indium gallium zinc oxide (space group P2/m), N(O)–V(In) pair, cation-ordered phase, lowest-total-energy configuration at each defect charge / HSE06 (remark: the supercell may bias an open shell's anisotropy; its two charges lie on unlike sites or axes; it may have changed its form; a charge isn't stable at this strain; not checked against measurements) / CTL (+1/0) referenced to the valence band edge, -2% in-plane biaxial strain on (001) 2.415 eV
diamond cubic elemental silicon (space group Fd3̄m), Bi(Si) center, minimum-energy configuration at every charge state / HSE06 (remark: a charge isn't stable at this strain) / CTL (+1/0) referenced to the valence band edge, -2% in-plane biaxial strain on (001) 0.951 eV / CTL (+1/0) referenced to the valence band edge, +2% in-plane biaxial strain on (001) 0.922 eV / thermodynamic transition level ε(+1/0) relative to the valence band maximum, uniaxial stress along [110] giving -1% strain 1.031 eV / thermodynamic transition level ε(+1/0) relative to the valence band maximum, uniaxial stress along [110] giving +1% strain 1.073 eV
beta-Si3N4 (space group P63/m), Ag on Si's site, in its lowest form at each charge / HSE06 (remark: the supercell may bias an open shell's anisotropy; it may have changed its form; not checked against measurements) / CTL (-2/-3) referenced to the valence band edge, -2% in-plane biaxial strain on (001) 3.235 eV
monoclinic hafnium(IV) oxide (space group P2₁/c), Ti(Hf)–Hᵢ pair, minimum-energy configuration at every charge state / HSE06 (remark: the pair may not be bound; the supercell may bias an open shell's anisotropy; it may have changed its form; not checked against measurements) / CTL (0/-2) referenced to the valence band edge, -2% in-plane biaxial strain on (001) 4.464 eV
rutile germanium(IV) oxide (space group P4₂/mnm), Cu(Ge) center, minimum-energy configuration at every charge state / HSE06 (remark: the supercell may bias an open shell's anisotropy; it may have changed its form; not checked against measurements) / CTL (-1/-2) referenced to the valence band edge, -2% in-plane biaxial strain on (001) 2.753 eV